Calculated properties

According to r²SCAN+rVV10, a surface O atom (bonded to H and Si, and to Zr of the adsorbate; level with the adsorbate-free surface's top heavy atom) beside the adsorbed product of the step O-Zr(C5H5)(NMe2)2* + H → O-Zr(C5H5)(NMe2)* + HNMe2 (earlier: ZrCp(NMe2)3 binds at O-H and loses NMe2 as HNMe2) on α-cristobalite SiO2(101) with 4.9 single silanols per nm² (coverage 0.61 per nm²) (remark: the product may have lower forms) has an interatomic distance between bonded O and H atoms of 0.97 Å, an interatomic distance between bonded O and Si atoms of 1.67 Å and an oxygen–zirconium bond distance to the adsorbate of 2.41 Å.